{"formula": "MoTaN", "sg": "P4/nmm", "case": "(110) slab, 10.8 Å film", "xc": "DFT-HSE06", "work function [eV]": 3.75}
{"formula": "In₃Te", "sg": "P4/mmm", "case": "(110) slab, 5.6 Å film", "xc": "HSE03", "work function [eV]": 4.05}
{"formula": "Cu₄Ru₂La₃", "sg": "C2/m", "case": "(001) slab, 8.0 Å film", "xc": "DFT-r2SCAN", "work function [eV]": 3.30}
{"formula": "NiPdTaTe₃", "case": "neutral Ta vacancy in a sheet, 36-atom cell", "xc": "AM05", "work function [eV]": 4.42}